Simulation summary

Calculations on the reaction O-H* + Ru(EtCp)2 → O-Ru(EtCp)* + EtCpH (Ru(EtCp)2 = bis(ethylcyclopentadienyl)ruthenium) at a full inhibitor layer of 3-hexyne (bound by hexyne + H* → C6H11*; 2.7 per nm²) on a-MoO$_3$ surface (4.1 OH nm⁻²) representing the native oxide of molybdenum (surface cell area 1.46 nm²) with rev-vdW-DF2//r2SCAN+rVV10 (remark: not checked against measurements; one patch of a glass that a learned potential made) yield a reaction energy from the separated reactants to the separated products of 1.82 eV. Calculations on the reaction Ru(EtCp)2 → Ru(EtCp)* + EtCp* (Ru(EtCp)2 = bis(ethylcyclopentadienyl)ruthenium) at a full inhibitor layer of 1,3-diisopropylimidazol-2-ylidene (bound by IiPr → IiPr*; 1.3 per nm²) on bare Cu(111) (1.48 nm² cell) with r2SCAN+rVV10 (remark: not checked against measurements) yield a transition-state energy relative to the separated reactants of 2.06 eV, a barrier height measured from the adsorbed state of 2.86 eV and a reaction energy with the products still adsorbed, referenced to the separated reactants of 1.48 eV. With transition-state theory on optB88-vdW//r2SCAN+rVV10, we obtain for the reaction [C6H5N]H* + Hf(NMe2)4 → [C6H5N]Hf(NMe2)3* + HNMe2 (Hf(NMe2)4 = tetrakis(dimethylamido)hafnium) at a full inhibitor layer of aniline (bound by aniline → C6H6N* + ½ H2; 3.3 per nm²) on bare Ru(10-10) (0.92 nm² cell, gas at 10 Pa) (remark: not checked against measurements; its electronic state is in doubt; r2SCAN+rVV10's magnetism here may be an artefact; with estimated vibrations) a common logarithm of the rate coefficient for the reverse process (per second) at 250 °C of 7.3 and a log10 of the reactive sticking probability at 250 °C of -13.0. With transition-state theory on optB88-vdW//r2SCAN+rVV10, we obtain for the reaction O-H* + ZnEt2 → O-ZnEt* + C2H6 (ZnEt2 = diethylzinc) at a full inhibitor layer of aniline (bound by aniline + OH* → C6H6N* + H2O; 4.2 per nm²), less one molecule per cell, on amorphous HfO$_2$ with 6.7 OH/nm² (A = 1.19 nm², P = 10 Pa) (remark: not checked against measurements; one patch of a glass that a learned potential made; with estimated vibrations) a log10 of the site-normalised net rate (s⁻¹) at 150 °C, parallel reactions not considered of 0.6, a log10 of the site-normalised net rate (s⁻¹) at 250 °C, parallel reactions not considered of 0.3 and a log10 of the site-normalised net rate (s⁻¹) at 350 °C, parallel reactions not considered of 0.1. With transition-state theory on rev-vdW-DF2//r2SCAN+rVV10, we obtain for the reaction Ru(EtCp)2 → C14H17Ru* + H* (by C-H scission, on the surface's metal atoms; Ru(EtCp)2 = bis(ethylcyclopentadienyl)ruthenium) on Mo(110), with half a layer of O in threefold hollows (2×1) (1.12 nm² cell, gas at 10 Pa) (remark: this method missed its lab check on sticking probabilities) an activation energy for reaction out of the adsorbed state from the Arrhenius equation at 250 °C of 0.57 eV, a lg(k/s⁻¹) for the reaction starting from the adsorbed state, 250 °C of 7.1, a common logarithm of the rate coefficient for the reverse process (per second) at 250 °C of 5.8 and a log10 of the reactive sticking probability at 250 °C of -2.2. With optB88-vdW//r2SCAN+rVV10, we obtain for tricarbonyl(cycloheptatriene)molybdenum adsorbed on a full inhibitor layer of ethanol (bound by EtOH → C2H5O* + ½ H2; 6.7 per nm²), less one molecule per cell, on pristine (100) surface of TiN (surface cell area 1.78 nm²) (remark: not checked against measurements) an E$_{ads}$ of the molecule (negative = bound) of -0.82 eV. Calculations on the reaction O-H* + MoCl5 → O-MoCl4* + HCl at a full inhibitor layer of ethanol (bound by EtOH + OH* → C2H5O* + H2O; 3.4 per nm²), less one molecule per cell, on amorphous WO3 with 4.1 OH per nm² (a model of tungsten's native oxide) (1.46 nm² cell, gas at 10 Pa) with transition-state theory on rev-vdW-DF2//r2SCAN+rVV10 (remark: not checked against measurements; a lower path may exist; from a constrained structure, not a true saddle; one patch of a glass that a learned potential made; the products lie above the transition state; with estimated vibrations) yield a log10 of the site-normalised net rate (s⁻¹) at 250 °C, parallel reactions not considered of -4.9, a log10 of the site-normalised net rate (s⁻¹) at 400 °C, parallel reactions not considered of -3.4 and a log10 of the site-normalised net rate (s⁻¹) at 550 °C, parallel reactions not considered of -2.5. With ωB97M-V//r2SCAN+rVV10, we obtain for (cyclopentadienyl)tris(dimethylamido)hafnium adsorbed on a full inhibitor layer of octylphosphonic acid (bound by OctPO3H2 + OH* → PC8H18O3* + H2O; 4.1 per nm²) on amorphous SiO$_2$ with 4.1 OH/nm² (surface cell area 1.45 nm²) (remark: not checked against measurements; one patch of a glass that a learned potential made; the slab has a lower form) an E$_{ads}$ of the molecule (negative = bound) of -0.79 eV. With transition-state theory on optB88-vdW//r2SCAN+rVV10, we obtain for the reaction SiH2(NEt2)2 → SiH(NEt2)2* + H* (SiH2(NEt2)2 = bis(diethylamino)silane) at a full inhibitor layer of butanethiol (bound by BuSH → C4H9S* + ½ H2; 6.1 per nm²) on clean W(110) surface (A = 1.48 nm², P = 10 Pa) (remark: not checked against measurements; from a constrained structure, not a true saddle; the final products' energy is unknown; the inhibitors move aside, over an unknown barrier; with estimated vibrations) a log10 of the site-normalised net rate (s⁻¹) at 150 °C, parallel reactions not considered of -107.1, a log10 of the site-normalised net rate (s⁻¹) at 250 °C, parallel reactions not considered of -87.3 and a log10 of the site-normalised net rate (s⁻¹) at 350 °C, parallel reactions not considered of -73.8. With transition-state theory on r2SCAN+rVV10, we obtain for the reaction Ru(EtCp)* + H2 → RuH(EtCp)* + H* (with that H on an atom that held the fragment) on hydroxylated monoclinic ZrO2(-111), with 4.5 bridging OH per nm², carrying the product of O-H* + Ru(EtCp)(NC4H4) → O-Ru(EtCp)* + pyrrole (A = 1.33 nm², P = 10 Pa) (remark: not checked against measurements; a barrierless path may exist; the precursor's own reaction is doubtful) a log10 A (s⁻¹), reaction from the adsorbed state, 250 °C of 11.7. With rev-vdW-DF2//r2SCAN+rVV10, we obtain for bis(1-dimethylamino-2-propoxo)nickel adsorbed on a-Si$_3$N$_4$ surface bearing 4.3 NH$_2$ groups and 4.3 NH groups per nm² (surface cell area 2.33 nm²) (remark: not checked against measurements; a lower, reacted state exists; one patch of a glass that a learned potential made; the slab has a lower form) an E$_{ads}$ of the molecule (negative = bound) of -1.05 eV. With RPBE//r2SCAN+rVV10, we obtain for the reaction Ru(chd)(CO)3 → C9H7O3Ru* + H* (by C-H scission; Ru(chd)(CO)3 = tricarbonyl(1,3-cyclohexadiene)ruthenium) on model ruthenium native oxide, disordered RuO$_2$ on Ru(0001), OH density 3.8 per nm² (surface cell area 1.57 nm²) (remark: r2SCAN+rVV10 missed its lab check on barriers; its electronic state is in doubt; one patch of a glass that a learned potential made) a transition-state energy relative to the separated reactants of 1.44 eV. Calculations on the reaction O-H* + InMe3 → O-InMe2* + CH4 (InMe3 = trimethylindium) at a full inhibitor layer of (dimethylamino)trimethylsilane (bound by SiMe3(NMe2) + H* → SiC3H9* + C2H7N; 2.7 per nm²) on amorphous Al$_2$O$_3$ with 7.2 OH/nm² (surface cell area 1.11 nm²) with optB88-vdW//r2SCAN+rVV10 (remark: not checked against measurements; from a constrained structure, not a true saddle; one patch of a glass that a learned potential made; the slab has a lower form) yield a transition-state energy relative to the separated reactants of 0.32 eV, a barrier height measured from the adsorbed state of 1.15 eV and a change in transition-state energy on inhibition, inhibited minus uninhibited, most favourable site on each surface of 1.20 eV.